{"compound": "PtNiCuAl", "space_group": "Pmmm", "system": "neutral Cu vacancy, 32-atom cell", "method": "SOGGA11", "density of states within about 0.4 eV of the Fermi level [states/eV per atom]": 0.415}
{"compound": "ordered HfSe1.75Te0.25", "space_group": "P3m1, trigonal", "method": "DFT-r2SCAN", "density of states within about 0.4 eV of the Fermi level [states/eV per atom]": 0.153}
{"compound": "Co3NiSiGe", "space_group": "Pmn2_1, orthorhombic", "system": "neutral Ni antisite on the Co site (NiCo) (next to 5 Co, 3 Ge, 3 Ni and 2 Si), 24-atom supercell", "method": "HSE12s", "density of states within about 0.4 eV of the Fermi level [states/eV per atom]": 0.219, "spin polarisation near the Fermi level [%]": -2.44, "net spin moment of the cell [μB]": 16.87, "largest spin moment on one atom [μB]": 1.809}
{"compound": "ordered Sn0.6Ge0.1Si0.3", "space_group": "P1, triclinic", "system": "neutral Si antisite on the Sn site (SiSn) (site 4 of 6), 30-atom supercell", "method": "DFT-r2SCAN", "density of states within about 0.4 eV of the Fermi level [states/eV per atom]": 0.104}
{"compound": "ZrTiNbN3", "space_group": "C2/c, monoclinic", "system": "neutral Nb antisite on the Zr site (NbZr), 36-atom supercell", "method": "DFT-r2SCAN", "density of states within about 0.4 eV of the Fermi level [states/eV per atom]": 0.396}
{"compound": "LaAu3In4", "space_group": "P4/mmm, tetragonal", "method": "r2SCAN+SOC", "density of states within about 0.4 eV of the Fermi level [states/eV per atom]": 0.408}
{"compound": "Mg5Pd6Sn", "space_group": "P2/m, monoclinic", "method": "vdW-DF3-opt1", "density of states within about 0.4 eV of the Fermi level [states/eV per atom]": 0.389}
{"compound": "Ba3CaNi", "space_group": "R-3m, rhombohedral", "system": "Zn-for-Ni substitution (ZnNi), 1 out of 7", "method": "HSE03", "density of states within about 0.4 eV of the Fermi level [states/eV per atom]": 0.825}
{"compound": "ZnSn2", "space_group": "I4/mcm, tetragonal", "system": "Ga-for-Zn substitution (GaZn), 1 out of 8", "method": "DFT-r2SCAN", "density of states within about 0.4 eV of the Fermi level [states/eV per atom]": 0.407}
{"compound": "Sr2IrNi", "space_group": "R3m, rhombohedral", "system": "Rh-for-Ir substitution (RhIr), 1 out of 7", "method": "DFT-r2SCAN", "density of states within about 0.4 eV of the Fermi level [states/eV per atom]": 1.141}
{"compound": "In6AsSb5", "space_group": "P4mm, tetragonal", "system": "Sn-for-In substitution (SnIn) (next to 2 In and 8 Sb), 1 out of 12", "method": "DFT-HSE06", "remark": "doubtful", "density of states within about 0.4 eV of the Fermi level [states/eV per atom]": 0.401}
{"compound": "Zr6TiBi2", "space_group": "P-62m, hexagonal", "system": "Hf-for-Zr substitution (HfZr) (14-fold site), 5.56% Hf doping", "method": "HSEsol", "density of states within about 0.4 eV of the Fermi level [states/eV per atom]": 0.547}